GGA-PBEsol run on tetragonal NpBr4 in I41/amd, +2.25% biaxial strain in (100), no Poisson relaxation (remark: doubtful) finished: DOS within ~0.2 eV of E_F = 1.507 states/eV per atom, spin polarization around the Fermi energy = 100 %
PBEsol+DMFT run on Co2NiAl in Fm-3m finished: largest lasting magnetic moment of any d shell in the paramagnetic regime = 0.552 μB, largest instantaneous d-electron local moment = 1.465 μB, quasiparticle mass enhancement = 1.979
GGA-PBEsol run on Sr4PbSnS6 in C2/m finished: volume = 26.2 A^3/atom
r²SCAN run on orthorhombic Ti2FeCo2 in Immm (remark: doubtful) finished: DOS within ~0.2 eV of E_F = 0.959 states/eV per atom, spin polarization around the Fermi energy = -17.98 %, maximum local spin moment = 2.569 μB
GGA-PBEsol run on Fe3AlN4 in R3m, +2.4% biaxial strain in the (0001) plane, other dimensions held (remark: doubtful) finished: E_strained − E_unstrained = 19.68 meV atom⁻¹
GGA-PBEsol run on tetragonal KSrSb in P4/nmm finished: Voigt–Reuss–Hill shear modulus = 6.06 GPa, isotropic Young's modulus in the Voigt–Reuss–Hill (VRH) scheme = 16.16 GPa, elastic tensor component C11 = 30.06 GPa, elastic tensor component C12 = 2.59 GPa, elastic tensor component C13 = 13.43 GPa
r²SCAN run on trigonal Ga2AlN3 in P3m1, biaxially strained by -2% in the (0001) plane finished: E_strained − E_unstrained = 13.80 meV atom⁻¹, half-trace of the in-plane stress tensor (compression negative) = -9.969 GPa
HSE run on rhombohedral GeSnSTe in R3m finished: computed direct band gap = 0.707 eV
PET-OMat-S (machine-learned potential) run on tetragonal Fe2NiPb in P4/mmm finished: bulk modulus = 108 GPa
GGA-PBEsol run on V4InAlC2 in P-6m2, at 9 GPa finished: volume = 11.8 A^3/atom
B1WC run on monoclinic BaSrLaBiO6 in Cm, in the BaSrLaTaO6 lattice finished: strong-absorption onset (α = 10 μm⁻¹) = 4.506 eV, spectral reflectance at 589 nm = 11.76 %, refractive index n (λ = 589 nm) = 2.044, optical constant k at λ = 589 nm = 0.000, refractive index n (λ = 193 nm) = 2.188, optical constant k at λ = 193 nm = 0.083
rev-vdW-DF2 run on monoclinic MoTlOCl4 in C2, +1% axial strain in the [001] direction finished: magnetization M = 0.14 μB per atom